First-principles data

With r2SCAN meta-GGA, we obtain for Zr2CoNi in #11 (-0.5% (001) biaxial strain) a calculated band gap of 0.00 eV. Calculations on anti-Ruddlesden–Popper Ca4As2O with r2SCAN0 yield a calculated band gap of 2.90 eV.